Simulation summary

K₂CrNpSe₄ (P2/m) was studied in r2SCAN+rVV10, where its shortest Cr–Se bond length equals 2.66 Å, its shortest Np–Se bond length equals 2.88 Å and its shortest K–Se bond length equals 3.17 Å.
Rb₃NbBr₆ (P2₁/c) was studied in r2SCAN+rVV10, where its shortest Nb–Br bond length equals 2.64 Å and its shortest Rb–Br bond length equals 3.27 Å.